First-principles data

With DFT (r2SCAN), we obtain for an In atom occupying a Hf lattice site neighboring the O vacancy in monoclinic HfO2 (3-coordinate O site, mean O–Hf bond length 2.08 Å, spin-only moments 0 μB (charge -1) and 1 μB (charge -2)) (remark: one charge would lose its carrier to a band; such values missed their lab check) a lattice relaxation energy in charge state -1, starting from the relaxed structure of charge state -2 of 0.84 eV, a HR factor, q = -1, starting at the q = -2 geometry of 22, an effective mode energy in charge state -1, one-dimensional -1/-2 configuration coordinate of 30 meV and an effective mode energy in charge state -2, one-dimensional -1/-2 configuration coordinate of 28 meV.